First-principles data

Mg3Pd2Hg (space group #123) by r2SCAN meta-GGA -> magnetic moment 0.00 μB/atom
LaMgAlS4 (space group #40) by DFT (PBEsol) -> magnetic moment 0.00 μB/atom
La2InGe2 (space group #127) by r2SCAN+rVV10 -> magnetic moment 0.00 μB/atom
ReAl2 (space group #139) by r2SCAN meta-GGA -> magnetic moment 0.28 μB/atom
vanadium arsenide (space group #63) by r2SCAN meta-GGA -> magnetic moment 0.00 μB/atom
YLF (space group #125) by r2SCAN meta-GGA -> magnetic moment 0.00 μB/atom
ZrSBr (space group Pmmn) by rev-vdW-DF2 -> magnetic moment 0.00 μB/atom
CuGa (space group #191) by r2SCAN meta-GGA -> magnetic moment 0.00 μB/atom
CsLi2(OH)3 (space group #11) by r2SCAN meta-GGA -> magnetic moment 0.00 μB/atom
CaYPtGe (space group #38) by r2SCAN meta-GGA -> magnetic moment 0.00 μB/atom
BaZnBr4 (space group #52) by r2SCAN meta-GGA -> magnetic moment 0.00 μB/atom
CoNi3B4 (space group Amm2) by r2SCAN meta-GGA -> magnetic moment 0.00 μB/atom
β-lithium nitride by r2SCAN meta-GGA -> magnetic moment 0.00 μB/atom
NbGeB (space group #63) by r2SCAN+rVV10 -> magnetic moment 0.00 μB/atom
CsBi2F7 (space group #59) by r2SCAN meta-GGA -> magnetic moment 0.00 μB/atom
Rh2In2Sn (space group #164) by r2SCAN meta-GGA -> magnetic moment 0.00 μB/atom
W2P3 (space group #12) by r2SCAN meta-GGA -> magnetic moment 0.00 μB/atom
Zn3Te2Se (space group P3m1) by r2SCAN+rVV10 -> magnetic moment 0.00 μB/atom
CdTh(AsO4)2 (space group I-4) by r2SCAN+rVV10 -> magnetic moment 0.00 μB/atom
PbSnF8 (space group I-4) by r2SCAN+rVV10 -> magnetic moment 0.00 μB/atom
Ba2Zn(BO3)2 (space group #166) by r2SCAN meta-GGA -> magnetic moment 0.00 μB/atom
Mg2Ni2Sn (space group P4/mbm) by r2SCAN meta-GGA -> magnetic moment 0.00 μB/atom
rock-salt europium sulfide (space group #225) by HSE06 hybrid DFT -> magnetic moment 3.50 μB/atom; vs measured: saturation moment per atom = 3.44 μB (NaCl type, 0 K)
Ba2NiP (space group #38) by r2SCAN meta-GGA -> magnetic moment 0.00 μB/atom
barium imide (space group #107) by r2SCAN+rVV10 -> magnetic moment 0.00 μB/atom
beta-zirconium nitride bromide by r2SCAN+rVV10 -> magnetic moment 0.00 μB/atom
Gd3Sc3OsPd2 (space group #189) by r2SCAN meta-GGA -> magnetic moment 2.63 μB/atom
Sc4O4SeS (space group P63/mmc) by r2SCAN+rVV10 -> magnetic moment 0.00 μB/atom
RaScPb (space group #139) by r2SCAN+rVV10 -> magnetic moment 0.00 μB/atom
Sr3BeO3Te (space group #194) by r2SCAN meta-GGA -> magnetic moment 0.00 μB/atom
BaPdBiH (space group #156) by r2SCAN+rVV10 -> magnetic moment 0.00 μB/atom
RbMgP (space group #129) by r2SCAN+rVV10 -> magnetic moment 0.00 μB/atom